According to r²SCAN, Ti at the coincidence interface of Ru(0001) with β-Si3N4(0001) (one solute atom per 1.58 nm², matched at 25:3 surface cells, rotated by 30°, Si3N4 strained by 2.6% and 2.6%) (remark: this method missed its lab check; an idealized interface, with no sites tried inside the Si3N4; the fracture surfaces are metastable; includes a transfer of charge that parted faces wouldn't have) has a Rice-Wang strengthening energy per solute atom (positive = strengthening, negative = embrittling), solute remaining on the Si3N4 surface of 0.96 eV and a change in ideal work of separation per unit area on solute segregation, solute remaining on the Si3N4 surface of 0.10 J m-2.

According to r²SCAN, substitutional C on Si sites at the MoSi2(110)/TaN(0001) interface (tetragonal MoSi2, N-terminated WC-type TaN) (0.71 nm² of interface per solute atom, surface cell ratio 4:9, relative rotation 0.1°, residual TaN strain 2.8% / 2.5%) (remark: this method missed its lab check; an idealized interface, with no sites tried inside the TaN; the fracture surfaces are metastable; the host has moments that may be an artifact) has a Rice-Wang strengthening energy per solute atom (positive = strengthening, negative = embrittling), solute remaining on the TaN surface of 1.32 eV and a change in ideal work of separation per unit area on solute segregation, solute remaining on the TaN surface of 0.30 J m-2.

According to RPBE, Ga-doped Σ11 (332)[1-10] symmetric tilt grain boundary in bcc Mo (solute concentration at the boundary of 1 atom/0.93 nm²) (remark: only its sign in r2SCAN was checked against measurements) has a Rice-Wang change in cleavage work per impurity atom (negative when embrittling), impurity at its minimum-energy site on either cleaved surface of -1.00 eV.

At the RPBE level, θ-CuAl2(001) (Al-terminated)/α-quartz SiO2(0001) (O-terminated) CSL interface with Mn in place of Al (1.08 nm² of interface per solute atom, surface cell ratio 3:5, relative rotation 15°, residual SiO2 strain 3.5% / -0.4%) (remark: the same calculation in r2SCAN missed its lab check; an idealized interface, with no sites tried inside the SiO2; the partner has distorted; the conductor would break within itself first; the fracture surfaces are metastable; the bare oxygen-rich face may have a lower form) shows a Rice-Wang strengthening energy per solute atom (positive = strengthening, negative = embrittling), solute remaining on the CuAl2 surface of -0.03 eV.